Computed values

[PBEsol] V₄GaGe (P4/mmm): (ρλ)_ab = 11.60 10⁻¹⁶ Ω m², c-axis resistivity–mean free path product = 29.16 10⁻¹⁶ Ω m², Poisson's ratio ν_H in the Hill approximation = 0.287, longitudinal sound speed in the polycrystalline material = 6.515 km s⁻¹, aggregate shear-wave velocity V_S = 3.561 km s⁻¹, elastic-constant Debye temperature T_D = 498.4 K
[PBEsol] PtIrNi2Si2 (P3m1): (ρλ)_ab = 13.46 10⁻¹⁶ Ω m², c-axis resistivity–mean free path product = 15.30 10⁻¹⁶ Ω m², Poisson's ratio ν_H in the Hill approximation = 0.369, longitudinal sound speed in the polycrystalline material = 4.625 km s⁻¹, aggregate shear-wave velocity V_S = 2.108 km s⁻¹, elastic-constant Debye temperature T_D = 301.7 K
[r2SCAN] Ta₂SiC (R3̄m), fixed Ta₂GaC cell: (ρλ)_ab = 7.899 10⁻¹⁶ Ω m², c-axis resistivity–mean free path product = 6.946 10⁻¹⁶ Ω m²
[PBEsol] Sc₃Zn₂Sn (P4/mmm): (ρλ)_ab = 18.14 10⁻¹⁶ Ω m², c-axis resistivity–mean free path product = 36.52 10⁻¹⁶ Ω m², Poisson's ratio ν_H in the Hill approximation = 0.285, longitudinal sound speed in the polycrystalline material = 4.922 km s⁻¹, aggregate shear-wave velocity V_S = 2.701 km s⁻¹, elastic-constant Debye temperature T_D = 334.7 K
[r2SCAN] TiCu₂Sn (P4/mmm): (ρλ)_ab = 12.40 10⁻¹⁶ Ω m², c-axis resistivity–mean free path product = 8.873 10⁻¹⁶ Ω m²
[PBEsol] LaCu2P2 (P-3m1): (ρλ)_ab = 13.38 10⁻¹⁶ Ω m², c-axis resistivity–mean free path product = 12.96 10⁻¹⁶ Ω m², Poisson's ratio ν_H in the Hill approximation = 0.342, longitudinal sound speed in the polycrystalline material = 5.080 km s⁻¹, aggregate shear-wave velocity V_S = 2.491 km s⁻¹, elastic-constant Debye temperature T_D = 319.0 K
[PBEsol] LaCuNiGe₂ (I4̄m2): (ρλ)_ab = 14.75 10⁻¹⁶ Ω m², c-axis resistivity–mean free path product = 9.479 10⁻¹⁶ Ω m², Poisson's ratio ν_H in the Hill approximation = 0.309, longitudinal sound speed in the polycrystalline material = 4.806 km s⁻¹, aggregate shear-wave velocity V_S = 2.529 km s⁻¹, elastic-constant Debye temperature T_D = 326.1 K
[PBEsol] ZrPd₃ (I4/mmm), fixed TaPd₃ cell: (ρλ)_ab = 14.49 10⁻¹⁶ Ω m², c-axis resistivity–mean free path product = 16.84 10⁻¹⁶ Ω m²